{"compound": "H atom trapped in an O vacancy in amorphous In-Ga-Sn-Zn oxide (In:Ga:Sn:Zn = 2:1:1:2)", "system": "site-averaged", "method": "HSE06 (relaxed in HSE06) + transition-state theory with r²SCAN prefactors", "remark": "a learned potential made the glass; not checked against measurements", "log10(rate/s⁻¹) at T = 100 °C, metal-bound H hopping to another metal by the lowest-barrier path, charge +1": -6.4, "log10(rate/s⁻¹) at T = 250 °C, metal-bound H hopping to another metal by the lowest-barrier path, charge +1": -0.6, "log10(rate/s⁻¹) at T = 400 °C, metal-bound H hopping to another metal by the lowest-barrier path, charge +1": 2.6}
{"compound": "Rh(CH2CHCH2)(CO) adsorbed on Si-terminated MnP-type RhSi(011) (axes b < a < c) precovered with 15.2 Si per nm²", "system": "1.58 nm² cell", "method": "rev-vdW-DF2", "remark": "this method missed its lab check on clean surfaces", "formation energy taking Rh(s), CH4(g), H2O(g) and H2(g) as the reference states [eV]": 3.48}
{"compound": "SiO2 on Si(001)", "system": "O atom (bonded to 2 Si at 1.60 to 1.67 Å with an angle of 156°; 3.5 Å from the defect's centre; 0.4 Å into the amorphous SiO2 from the interface) at a Si dangling bond (backed by three Si) (charge -1; 0.5 Å into the Si from the interface) in a stack", "method": "DFT-HSE06", "remark": "one small model of the interface", "ground-state IAO charge of O [e]": -0.91}
{"compound": "wurtzite GaN", "system": "complex formed by a Ga vacancy defect and a substitutional S impurity at the N site, spin-polarized, total moment 3 μB at charge state +1 and 2 μB at charge state 0, not the lowest-energy structure but a metastable one at charge state 0", "method": "DFT-HSE06", "remark": "the spin is unsure", "offset ΔQ of the potential energy curve minima for charge states +1 and 0 [amu^½ Å]": 1.74, "largest atomic displacement between the +1 and 0 charge states [Å]": 0.11}
{"compound": "fluorinated m-HfO2(-111) with 18.3 F/nm²", "system": "ligand transfer F* + SnCl2 → Cl* + SnFCl, which hands Cl to a top Hf atom (originally bonded to 5 F and 3 O), cell area 1.31 nm²", "method": "RPBE//r²SCAN+rVV10", "remark": "r2SCAN+rVV10 missed its lab check on barriers; a lower path may exist; the barrier may be largely the molecule's release from another site; the products lie above the transition state; the saddle covers only part of the step; the starting site has a lower form; the surface is metastable, as it has a lower form", "intrinsic activation energy (relative to the adsorbed reactant) [eV]": 0.75, "saddle-point energy relative to the separated reactants [eV]": 0.98}
{"compound": "the gas-phase protolysis MoCl3F + HF → MoCl2F2 + HCl", "method": "ωB97X-D3(BJ)", "length of the newly formed Mo–F bond in the first product [Å]": 1.84, "Mayer bond order of the first product's new molybdenum–fluorine bond": 0.89, "q_Mo (Hirshfeld, product 1) [e]": 0.81, "r_H–Cl (new bond in product 2) [Å]": 1.28, "Mayer bond order between the newly bonded H and Cl atoms in the second product": 0.99}
{"compound": "aqueous oxidation of the Si-As bond of SiH2(OH)-AsH2 (a cluster model of arsenic-doped silicon) by H2O2 with HF", "system": "3 additional explicit water molecules, 1 M preassociated etchant, stepwise oxidation", "method": "ωB97M-V/SMD//B3LYP-D4", "remark": "this method missed its lab check; the change with temperature is unreliable", "activation free energy at 80 °C (largest rise from the reactants or any earlier minimum) [kJ/mol]": 95.2, "log10 k (Eyring, per bond, k in s⁻¹, 80 °C, 1 M preassociated etchant)": -1.2}
{"compound": "amorphous gallium zinc oxide (Ga:Zn = 2:1 in atomic ratio) with interstitial fluorine", "system": "electron chemical potential at the CBM, ½F2 as the reservoir", "method": "DFT-r2SCAN", "remark": "a learned potential made the glass; not checked against measurements", "SD of E_form over sites (charge state -1) [eV]": 0.29}
{"compound": "CH3N(CH3)CH2CHCH2 on the Al/Cu-terminated (101) facet of the θ phase of CuAl2", "method": "detailed balance with unit sticking on rev-vdW-DF2", "remark": "this method missed its lab check on binding energies", "log10 of the desorption rate constant in s⁻¹ at 200 °C": 3.9, "log10 of the desorption rate constant in s⁻¹ at 300 °C": 6.5, "log10 of the desorption rate constant in s⁻¹ at 400 °C": 8.3}
{"compound": "cubic Y2O3", "space_group": "Ia-3", "system": "Hf on Y's site next to interstitial H, charge -1, spin 1/2, on the Y site with 6 O at a mean 2.28 Å, about C1 symmetry, nucleus: Y with 6 O at 2.24 to 2.39 Å, 3.81 Å from the atom with the most spin", "method": "DD-PBE0 on HSE06 geometries", "remark": "hardly checked against measurements for such a metal; the orbital term is left out, and may be large; the isotropic part lacks core polarization", "⁸⁹Y isotropic hyperfine coupling constant [MHz]": -22.2, "anisotropic ⁸⁹Y hyperfine parameter b (A∥ = a + 2b) [MHz]": -2.73}
{"compound": "exit-channel complex of the gas-phase ligand exchange InCl3 + Al(N(CH3)2)3 → In(N(CH3)2)Cl2 + Al(N(CH3)2)2Cl", "system": "2S+1 = 1", "method": "PW6B95-D3(BJ)//ωB97X-D3(BJ)", "remark": "not checked against measurements", "enthalpy change from the free reactants at 298 K [kJ/mol]": -236.4}
{"compound": "amorphous indium gallium oxide with an atomic In:Ga ratio of 1:1", "system": "In atom (bonded to 6 O at 2.03 to 2.30 Å), defect-free, melt-quenched sample 6", "method": "r²SCAN with semicore states", "remark": "such values missed their lab check, which had only other elements; a learned potential made the glass", "¹¹⁵In quadrupolar coupling constant C_Q [MHz]": -260}
{"compound": "the reaction Ru(acac)2(CO)2* → Ru(acac)(CO)2* + acac* on Ru(10-15) precovered with 5.9 Si per nm²", "system": "1.69 nm² cell, acac: acetylacetonate", "method": "harmonic transition-state theory on RPBE//rev-vdW-DF2", "remark": "DFT didn't follow the whole path; may be too fast, as any rise to the separated fragments isn't counted; the reactant is unbound in this method, so this means little", "log10(k_f/s⁻¹) at 200 °C": 6.4, "log10(k_f/s⁻¹) at 300 °C": 7.6, "log10(k_f/s⁻¹) at 400 °C": 8.4}
{"compound": "beta-Si3N4", "space_group": "P63/m", "system": "interstitial H next to interstitial H, net spin 1 μB at charge -1 and 0 μB at charge -2, in a metastable form at charge -1", "method": "DD-r²SCAN", "remark": "one charge is never the lowest (negative U); the pair isn't bound at some charges; such barriers missed their lab check, and real ones can be far lower", "classical electron capture barrier at charge -1 from the configuration coordinate diagram [eV]": 0.52, "Marcus barrier height for electron trapping at the defect with charge -1 [eV]": 1.03}
{"compound": "hexagonal ZnO (P63mc) in which Ge substitutes for 2.08% of the Zn (dopant concentration 8.8×10²⁰ cm⁻³)", "system": "periodic dopant array, charge state q = 0, cell fixed to the undoped r2SCAN lattice, local symmetry 3m, no SOC", "method": "HSE06 on r²SCAN geometries", "remark": "this method missed its lab check", "c-axis electron conductivity mass of the pristine host under equivalent rigid-band n-type doping [m0]": 0.482, "basal-plane (⊥ c) electron conductivity mass of the pristine host under equivalent rigid-band n-type doping [m0]": 0.501}
{"compound": "a-Si4O5N2", "system": "reaction Si-O + H2 → Si-H + H-O of one molecule with one Si-O bond, d(Si–O) = 1.62 Å at a single typical bond before the molecule adsorbs, attacked Si: 3 O, 1 N, leaving O: 2 Si, 124° to the bond", "method": "r²SCAN+rVV10", "remark": "a learned potential made the glass", "atoms-in-molecules (AIM) charge on the Si undergoing attack [e]": 3.23, "net Bader charge on the departing O [e]": -1.63}